crystal & case & functional & remark & result \\
\hline
the reaction Rh(acac)(CO)* → Rh(CO)* + acac* on Rh(211) & acac: acetylacetonate & harmonic transition-state theory on rev-vdW-DF2 & this method missed its lab check on barriers & lg(k$_{fwd}$/s⁻¹) at 200 °C 8.1; lg(k$_{fwd}$/s⁻¹) at 300 °C 8.8; lg(k$_{fwd}$/s⁻¹) at 400 °C 9.3; 300 °C reverse rate constant per site at unit coverages, log10(k/s⁻¹) 8.1 \\
restructured clean m-HfO$_2$(001) after substituting 2 Br for each of 5.7 O atoms per nm² & removal of one surface atom as HfBr4(g), periodic surface cell, 1.05 nm² in area & RPBE//r2SCAN+rVV10 & not checked against measurements; a rebuilt layer, which a real surface needn't reach; an upper bound & E$_{rem}$, lowest value among the sites found, any ligands sourced from the surface -0.20 eV \\
TiO$_2$ (anatase, 16 f.u.) with Ta on 1 of the Ti sites and N on 1 of the O sites & lowest in energy of the configurations tested, no applied stress, space group Pm & r2SCAN+rVV10 & not checked against measurements & smallest of the lattice parameters a, b and c 3.776 Å; median of the lattice constants a, b and c 3.797 Å; longest lattice parameter 9.568 Å; formula-unit volume 34.29 Å³; maximum displacement from an ideal lattice site 0.08 Å \\
gaseous SiCpH3 & name: (cyclopentadienyl)silane & ωB97X-D3(BJ) & - & largest angle subtended at Si by two H atoms 110 degrees \\
shorted Al$_{0.67}$Sc$_{0.33}$N thin-film capacitor (wurtzite structure, (0001) orientation) with TiB$_2$(0001) electrodes terminated by titanium & monodomain layer 8 cation planes thick, lower-fraction cation ordered into zigzag chains, abrupt junctions, TiB$_2$ (AlB$_2$ prototype) strained to be commensurate with the layer & self-consistent HSE06 on r2SCAN+rVV10 geometries & not checked against measurements; the electrode is strained by up to 6.8%; sensitive to spin; a hybrid is unreliable in the metal & out-of-plane electric field in the film (negative when opposite to the polarization) 7.5 MV/cm \\
O vacancy holding one H in amorphous In-Zn oxide (In:Zn = 1:5) & charge state +1, H bonded to two Zn atoms (1.61 and 1.73 Å), closest O 2.54 Å away from H & r2SCAN & a learned potential made the glass; this method's wavenumbers just missed their lab check & top harmonic frequency among the H vibrations 1676 1/cm; Bader charge of H -0.41 e \\
freestanding Hf$_{0.5}$Zr$_{0.5}$O$_2$ membrane with (001) faces and 6 cation layers, derived from the monoclinic P21/c polymorph & Hf/Zr alternating plane by plane, after adsorption of 1 H$_2$O per side per 27 Å² cell & HSE06 on r2SCAN+rVV10 geometries & not checked against measurements; sensitive to the arrangement of H; the k-mesh can miss a band edge & electron affinity χ referenced to the bulk CBM on the side with the higher vacuum level 2.44 eV; χ (bulk CBM, lower-E$_{vac}$ side) 2.35 eV \\
ZnEt2 adsorbed on bare θ-TaN(0001), ending in Ta & 1.12 intact molecules per nm² & rev-vdW-DF2 & the same calculation in r2SCAN+rVV10 missed its lab check; the surface is metastable, as it has a lower form; at best metastable, as a reacted form is lower in r2SCAN+rVV10 & E$_{ads}$ (negative for stable adsorption) -1.98 eV \\